Computed values

We ran DFT (r2SCAN) on interstitial K near the interface of HfO2/SiO2 on Si(001) (model 2) (3.2 Å into the amorphous SiO2 from interface 4, the lower (001) face of Si against SiO2, bonded to 5 O at charge +1) (remark: one site in one model; shallow levels aren't counted) and found that its q for all EF within the Si band gap is 1 e.

We ran HISS on the Si dangling bond backed by Si_2O, with added OH, in the interface region of SiO2 on a Si(001) substrate (1.3 angstroms inside the silicon from interface 1) (remark: one site in one model; shallow levels aren't counted; a lower structure may be missing; its depth differs with its charge) and found that its q for all EF within the Si band gap is 0.00 e.

We ran HISS on a complex of one oxygen vacancy and 2 fluorine atoms near the interface of Si4O5N2 on Si(001) (a-Si4O5N2 side of interface 1, d = 1.5 Å) (remark: one site in one model; shallow levels aren't counted) and found that its q for all EF within the Si band gap is 0.00 e.

When interstitial O near the interface of Si2N2O on Si(001) (0.3 Å into the Si from interface 2, bonded to 2 Si at charge 0, bonded to 2 Si at charge -2) is calculated with DFT (r2SCAN) (remark: one site in one model; shallow levels aren't counted), the q for all EF within the Si band gap is 0.00 e.